{"formula": "monoclinic ordered Cd₀.₈Hg₀.₂S₀.₆Te₀.₄", "sg": "Cm", "case": "neutral missing Cd atom (next to 3 S and 1 Te), calculated in a cell of 30 atoms", "xc": "PBEsol+D3", "largest on-site spin moment [μB]": 0.002}
{"formula": "monoclinic CoRh₄(001) surface", "sg": "C2/m", "case": "d_slab = 16.8 Å", "xc": "GGA-PBEsol", "magnetic moment [Bohr magnetons per atom]": 0.4}
{"formula": "trigonal Hg₂BeTe₃", "sg": "P3m1", "case": "neutral missing Te atom (site 6 of 6), calculated in a cell of 36 atoms", "xc": "r²SCAN+rVV10", "net μ_spin per cell [μB]": 0.000, "largest on-site spin moment [μB]": 0.000}
{"formula": "cubic GaZnIr₂", "sg": "Fm3̄m", "case": "Ga-site Ge, 1 out of 8", "xc": "GGA-PBEsol", "ΔE_sub [eV]": 0.2}
{"formula": "ScPt2Ge", "sg": "Cmcm", "xc": "rSCAN", "average DOS within approximately ±0.4 eV of the Fermi level [states/eV per atom]": 0.286}
{"formula": "cubic Co₂NbMg(110) surface", "sg": "Fm3̄m", "case": "d_slab = 8.4 Å", "xc": "HISS", "remark": "doubtful: it includes the strain energy of another functional's geometry", "γ_surf [J/m2]": 1.8}
{"formula": "orthorhombic B₅N₄As", "sg": "Imm2", "case": "B-site Cd (next to 4 N), 1 out of 25", "xc": "BEEF-vdW", "average DOS within approximately ±0.4 eV of the Fermi level [states/eV per atom]": 0.035}
{"formula": "CaTl2PbBr6", "sg": "R3", "xc": "r²SCAN", "conduction-band effective mass [mₑ]": 1.07}
{"formula": "monoclinic Pt₅Zr", "sg": "P2/m", "xc": "PET-OMat-S (machine-learned potential)", "cell volume per atom [Å^3/atom]": 16}
{"formula": "BaPd4B", "sg": "Pnma", "case": "neutral Ba vacancy, 24-atom cell, from the pure elements", "xc": "r²SCAN+rVV10", "defect formation energy [eV]": 3.9}
{"formula": "monoclinic ordered In₀.₅Ga₀.₅N", "sg": "Cc", "case": "neutral missing In atom (site 1 of 2), calculated in a cell of 32 atoms", "xc": "r²SCAN", "average nearest-neighbor outward relaxation at the defect site [Å]": 0.160, "maximum change in position of a host atom [Å]": 0.241}
{"formula": "hexagonal Y₃Ca(112̄0) surface", "sg": "P6̄m2", "case": "d_slab = 3.6 Å", "xc": "HISS", "remark": "doubtful: the cells may differ in a second way, such as a distortion that only some of them made, so their differences needn't come from the stated change", "average DOS within approximately ±0.2 eV of the Fermi level [states/eV per atom]": 1.447}
{"formula": "monoclinic GaB₃N₂P₂", "sg": "Cm", "xc": "rev-vdW-DF2", "average DOS within approximately ±0.4 eV of the Fermi level [states/eV per atom]": 0.104}
{"formula": "orthorhombic ordered PbS₀.₇₅Se₀.₂₅", "sg": "Cmmm", "xc": "r²SCAN", "unit-cell edge length a [Å]": 8.521, "lattice constant b [Å]": 12.05, "unit-cell parameter c [Å]": 4.262}
{"formula": "tetragonal GaZnPdRh", "sg": "P4mm", "case": "neutral Rh-on-Ga antisite defect, calculated in a cell of 32 atoms", "xc": "HSE", "average DOS within approximately ±0.4 eV of the Fermi level [states/eV per atom]": 0.247}
{"formula": "orthorhombic InHg₂RbTe₄", "sg": "I222", "xc": "LDA", "conduction-band effective mass [mₑ]": 0.25}
{"formula": "hexagonal Sn₃Rh₉Y₃Si₂", "sg": "P6̄2m", "xc": "r²SCAN+D3(BJ)", "average DOS within approximately ±0.4 eV of the Fermi level [states/eV per atom]": 0.265}
{"formula": "tetragonal HfSe(100) surface", "sg": "I4₁md", "case": "d_slab = 10.6 Å", "xc": "TASK", "conduction band minimum below the vacuum level [eV]": 3.6}
{"formula": "cubic SnNiNb(110) surface", "sg": "F4̄3m", "case": "d_slab = 12.6 Å", "xc": "optB86b-vdW", "work function φ [eV]": 4.7}
{"formula": "tetragonal Mo₅W₄(110) surface", "sg": "I4/mmm", "case": "d_slab = 6.7 Å", "xc": "GGA-PBEsol", "work function φ [eV]": 4.8}
{"formula": "SrCa2N2", "sg": "P-3m1", "xc": "evGW0@PBEsol", "calculated largest gap near E_F [eV]": 2.433, "calculated energy of the lowest unoccupied state relative to the highest occupied state [eV]": 2.433}
{"formula": "SrIr2Zn", "sg": "R-3m", "case": "Ni substituting for Ir, 1 in 16", "xc": "HSE", "average DOS within approximately ±0.4 eV of the Fermi level [states/eV per atom]": 0.424}
{"formula": "trigonal Pd₂IrMg₆", "sg": "P3̄m1", "case": "neutral missing Pd atom, calculated in a cell of 36 atoms", "xc": "SCAN", "average DOS within approximately ±0.4 eV of the Fermi level [states/eV per atom]": 0.341}
{"formula": "trigonal CuAg₃Co₂(112̄0) surface", "sg": "P3m1", "case": "d_slab = 4.0 Å", "xc": "GGA-PBEsol", "average DOS within approximately ±0.2 eV of the Fermi level [states/eV per atom]": 0.793, "spin polarization near the Fermi level [%]": -54.93, "largest on-site spin moment [μB]": 1.938}